compound & symmetry & case & theory & remark & result \\
\hline
MgCo2O4 & Fd-3m & started as Fd-3m & r2SCAN meta-GGA & - & transverse speed of sound in a polycrystal 4.013 km/s; elastic Debye temperature 634.1 K \\
rhombohedral Pt$_3$V$_4$O$_{13}$ & R3m, #160 & - & PBE+U & - & lattice constant a 7.073 Å; lattice constant c 19.34 Å \\
cubic germanium nitride & I$\bar{4}$3d, #220 & - & r2SCAN meta-GGA & - & energy relative to the P31c structure 57.05 meV/atom \\
Ti4TaW3C4 & Cm & - & PET-MAD-S 1.6 (machine-learned potential) & - & formation energy -0.6 eV per atom \\
hexagonal TiCuSb & P6$_3$/mmc, #194 & at the lattice parameters of TiCuBi & DFT (PBE) & - & mean distance to the nearest neighbour 2.785 Å; mean distance from the Sb site to its 11 nearest neighbours 2.957 Å \\
monoclinic VMo$_3$C$_2$ & Pc, #7 & (001)-plane biaxial strain: -2% & DFT (PBEsol) & - & volume 12 Å³ per atom \\
tetragonal Sr$_2$FeTaO$_6$ & P4/mmm, #123 & -0.8% uniaxial deformation along [100] & DFT (PBEsol) & - & net magnetic moment 0.3 μB per atom \\
tetragonal W$_4$VN$_5$ & I4/m, #87 & under 3 GPa pressure & BLYP & doubtful & net magnetic moment 0.2 μB per atom \\